Simulation summary

[GGA-PBEsol] PbCdSSe (No. 160), (11-20) slab, 8.3 Å thick film: IP = 5.01 eV
[HSE06@PBE] polar orthorhombic HfO2 (No. 29), (100) slab, 5.2 Å thick film (remark: doubtful: a label or description may not fit the structure that was computed): IP = 8.65 eV
[PBE+D3(BJ)] Mg2ZnCl6 (No. 12), two-dimensional structure, thickness of 2 layers: IP = 7.92 eV
[LDA] In2PAs (No. 160), (11-20) slab, 10.6 Å thick film: IP = 5.09 eV
[WC] Bi2Te3, sheet: IP = 5.49 eV
[GGA-PBEsol] Ge, (111) slab, 9.8 Å film with H-terminated surfaces: IP = 4.47 eV
[SCAN] Cr2BrCl5, two-dimensional structure (remark: doubtful): IP = 7.23 eV
[GGA-PBE] MgZn4S5 (No. 82), (100) slab, 8.6 Å thick film: IP = 5.99 eV
[GGA-PBEsol] Sr2ZrTiO6 (No. 87), (100) slab, 8.4 Å thick film: IP = 6.09 eV
[r²SCAN] CdS (No. 194), (10-10) slab, 6.6 Å thick film: IP = 5.91 eV [observed: CdS (phase not stated): ionisation energy = 7.26 eV (photothreshold)]
[r²SCAN] AgBiAsI (R3m), (11-20) surface, 10.4 Å film (remark: doubtful: the cells may differ in a second way, such as a distortion that only some of them made, so their differences needn't come from the stated change): IP = 5.19 eV
[r²SCAN] HgZnSeTe (No. 160), (11-20) slab, 6.6 Å thick film: IP = 5.55 eV